ordered Sn₀.₂Si₀.₈C [R3m, no. 160], -1.5% (10-10) biaxial strain by DFT (PBEsol) => volume per atom 11 A^3/atom
NaLaScNbO₆ [C2/m, no. 12], +3% uniaxial strain parallel to [100] by r2SCAN meta-GGA => volume per atom 13 A^3/atom